| formula | space group | case | theory | remark | result |
|---|---|---|---|---|---|
| 4H-carborundum | - | vacancy–Cl complex (V_C–Cl_C), lowest-energy configuration for each charge state | DD-r2SCAN | not checked against measurements | minimum principal component of the elastic dipole tensor, charge state +2, Fermi level at the valence band maximum (positive for expansion) -6.2 eV; middle principal elastic dipole moment at charge +2, Fermi level at VBM (sign convention: positive expands the crystal) 14.5 eV; largest principal elastic dipole component, q = +2, Fermi level referenced to and set at the VBM (positive sign for lattice dilation) 27.0 eV |
| anatase titanium(IV) oxide | I41/amd, tetragonal | N–Mg complex (N_O–Mg_Ti), lowest-energy configuration for each charge state | r2SCAN | the pair may not be bound; not checked against measurements | minimum principal component of the elastic dipole tensor, charge state -3, Fermi level at the valence band maximum (positive for expansion) 2.4 eV; middle principal elastic dipole moment at charge -3, Fermi level at VBM (sign convention: positive expands the crystal) 13.8 eV; largest principal elastic dipole component, q = -3, Fermi level referenced to and set at the VBM (positive sign for lattice dilation) 17.0 eV |
| m-hafnium(IV) oxide | - | C–C complex (C_O–C_O), lowest-energy configuration for each charge state | HSE06 | not checked against measurements | minimum principal component of the elastic dipole tensor, charge state +2, Fermi level at the valence band maximum (positive for expansion) 2.3 eV; middle principal elastic dipole moment at charge +2, Fermi level at VBM (sign convention: positive expands the crystal) 3.5 eV; largest principal elastic dipole component, q = +2, Fermi level referenced to and set at the VBM (positive sign for lattice dilation) 10.0 eV |
| elemental silicon | - | substitutional Mo (Mo_Si), lowest-energy configuration for each charge state | r2SCAN | - | minimum principal component of the elastic dipole tensor, charge state -1, Fermi level at the valence band maximum (positive for expansion) 1.5 eV; middle principal elastic dipole moment at charge -1, Fermi level at VBM (sign convention: positive expands the crystal) 1.5 eV; largest principal elastic dipole component, q = -1, Fermi level referenced to and set at the VBM (positive sign for lattice dilation) 4.0 eV |
| indium gallium zinc oxide | P2/m, monoclinic | Br interstitial (Br_i), ordered cation arrangement, most stable configuration along its hopping path | r2SCAN | a rival form or path lies close; not checked against measurements | minimum principal component of the elastic dipole tensor, charge state +1, Fermi level at the valence band maximum (positive for expansion) 21.2 eV; middle principal elastic dipole moment at charge +1, Fermi level at VBM (sign convention: positive expands the crystal) 28.8 eV; largest principal elastic dipole component, q = +1, Fermi level referenced to and set at the VBM (positive sign for lattice dilation) 38.0 eV |
| monoclinic ZrO2 | P21/c | Mg on Zr's site next to a vacancy of O, in its lowest form at each charge | r2SCAN | the supercell may bias an open shell's anisotropy; not checked against measurements | minimum principal component of the elastic dipole tensor, charge state -1, Fermi level at the valence band maximum (positive for expansion) -5.8 eV; middle principal elastic dipole moment at charge -1, Fermi level at VBM (sign convention: positive expands the crystal) -3.0 eV; largest principal elastic dipole component, q = -1, Fermi level referenced to and set at the VBM (positive sign for lattice dilation) 3.3 eV |
| MgO | Fm-3m | S on O's site, in its lowest form at each charge | HSE06 | the supercell may bias an open shell's anisotropy; not checked against measurements | minimum principal component of the elastic dipole tensor, charge state +1, Fermi level at the valence band maximum (positive for expansion) 12.1 eV; middle principal elastic dipole moment at charge +1, Fermi level at VBM (sign convention: positive expands the crystal) 17.0 eV; largest principal elastic dipole component, q = +1, Fermi level referenced to and set at the VBM (positive sign for lattice dilation) 21.5 eV |
| zinc monoxide | - | vacancy–N complex (V_O–N_O), lowest-energy configuration for each charge state | HSE06 | not checked against measurements | minimum principal component of the elastic dipole tensor, charge state +2, Fermi level at the valence band maximum (positive for expansion) 12.4 eV; middle principal elastic dipole moment at charge +2, Fermi level at VBM (sign convention: positive expands the crystal) 12.4 eV; largest principal elastic dipole component, q = +2, Fermi level referenced to and set at the VBM (positive sign for lattice dilation) 16.7 eV |
| wurtzite AlN | P63mc | O on N's site next to interstitial H, in its lowest form at each charge | r2SCAN | the pair may not be bound; not checked against measurements | minimum principal component of the elastic dipole tensor, charge state +2, Fermi level at the valence band maximum (positive for expansion) -0.1 eV; middle principal elastic dipole moment at charge +2, Fermi level at VBM (sign convention: positive expands the crystal) 1.1 eV; largest principal elastic dipole component, q = +2, Fermi level referenced to and set at the VBM (positive sign for lattice dilation) 18.1 eV |
| gallium mononitride | - | Y incorporated on the Ga sublattice (Y_Ga), lowest-energy configuration for each charge state | HSE06 | not checked against measurements | P_min (q = 0), lowest principal value of the elastic dipole tensor Pij (P > 0 for expansion) 11.1 eV; second-largest principal component of the elastic dipole tensor for charge state 0 (positive if the defect expands the lattice) 15.4 eV; highest principal component of the elastic dipole tensor, P_max (charge state 0, positive for expansion of the host) 15.4 eV |
| quartz (silicon(IV) oxide) | P3221, trigonal | Si self-interstitial (Si_i), lowest-energy configuration for each charge state | HSE06 | a doubtful state; depends on the cell's size; not checked against measurements | minimum principal component of the elastic dipole tensor, charge state +4, Fermi level at the valence band maximum (positive for expansion) -2.4 eV; middle principal elastic dipole moment at charge +4, Fermi level at VBM (sign convention: positive expands the crystal) -0.2 eV; largest principal elastic dipole component, q = +4, Fermi level referenced to and set at the VBM (positive sign for lattice dilation) 2.9 eV |
| bixbyite In2O3 | Ia-3 | interstitial O next to interstitial O, in its lowest form at each charge | DD-r2SCAN | the pair may not be bound; not checked against measurements | minimum principal component of the elastic dipole tensor, charge state +2, Fermi level at the valence band maximum (positive for expansion) 15.2 eV; middle principal elastic dipole moment at charge +2, Fermi level at VBM (sign convention: positive expands the crystal) 18.1 eV; largest principal elastic dipole component, q = +2, Fermi level referenced to and set at the VBM (positive sign for lattice dilation) 26.8 eV |
| ordered Hf0.5Zr0.5O2 | Pc, monoclinic | O–W complex (O_i–W_Hf), ordered alloy, lowest-energy configuration for each charge state | HSE06 | the supercell may bias an open shell's anisotropy; not checked against measurements | minimum principal component of the elastic dipole tensor, charge state -1, Fermi level at the valence band maximum (positive for expansion) 3.4 eV; middle principal elastic dipole moment at charge -1, Fermi level at VBM (sign convention: positive expands the crystal) 4.8 eV; largest principal elastic dipole component, q = -1, Fermi level referenced to and set at the VBM (positive sign for lattice dilation) 10.6 eV |
| α-Al2O3 | R-3c | interstitial Cu, in the lowest form on its migration path | HSE06 | not checked against measurements | minimum principal component of the elastic dipole tensor, charge state +1, Fermi level at the valence band maximum (positive for expansion) 11.1 eV; middle principal elastic dipole moment at charge +1, Fermi level at VBM (sign convention: positive expands the crystal) 11.1 eV; largest principal elastic dipole component, q = +1, Fermi level referenced to and set at the VBM (positive sign for lattice dilation) 28.3 eV |
| θ-copper dialuminide | - | Re incorporated on the Al sublattice (Re_Al) | PBEsol | not checked against measurements | P_min, lowest principal value of the elastic dipole tensor Pij (P > 0 for expansion) -7.3 eV; median of the three elastic dipole tensor eigenvalues (positive when the crystal tends to expand) -3.1 eV; maximum eigenvalue of the elastic dipole tensor Pij (positive = expansive) -0.7 eV |
| fluorite-type cobalt disilicide | Fm-3m, cubic | Ta incorporated on the Co sublattice (Ta_Co) | r2SCAN | not checked against measurements | P_min, lowest principal value of the elastic dipole tensor Pij (P > 0 for expansion) 4.4 eV; median of the three elastic dipole tensor eigenvalues (positive when the crystal tends to expand) 21.9 eV; maximum eigenvalue of the elastic dipole tensor Pij (positive = expansive) 21.9 eV |